Calculated properties

Sc4Y (I4/mmm), (110) surface plane, 9.3 Å film
functional: HSE06 hybrid DFT
electron work function: 2.7 eV

KCs2I3, (11-20) thin film, about 10 Å thick ({110} on the underlying cubic axes)
functional: SG4
ionization potential (IP): 5.1 eV